Simulation summary

compound; symmetry; theory; result
tetragonal Ga2Ir2Ca; I4/mmm; r2SCAN; "Ca 3d projected DOS at the Fermi level (states/eV per Ca atom) 0.14; Ir 5d projected DOS at the Fermi level (states/eV per Ir atom) 0.19; Ga 4s projected DOS at the Fermi level (states/eV per Ga atom) 0.027; Ga 4p projected DOS at the Fermi level (states/eV per Ga atom) 0.25"
orthorhombic Sn2Pd3Sb; Cmcm; r2SCAN; "Pd 4d projected DOS at the Fermi level (states/eV per Pd atom) 0.33; Sn 5s projected DOS at the Fermi level (states/eV per Sn atom) 0.090; Sn 5p projected DOS at the Fermi level (states/eV per Sn atom) 0.47; Sb 5s projected DOS at the Fermi level (states/eV per Sb atom) 0.059; Sb 5p projected DOS at the Fermi level (states/eV per Sb atom) 0.47"